DFT results

[DFT-HSE06] 4H-SiC (space group P63mc), Zn on C's site, 4H polytype, hexagonal (h) C site, charge -1, 1 unpaired electron (remark: rough, as its electronic state depends on the k-points): on-site force constant of Zn (softest direction) = 15.9 eV/Å², on-site force constant of Zn (intermediate direction) = 22.8 eV/Å², on-site force constant of Zn (stiffest direction) = 23.8 eV/Å²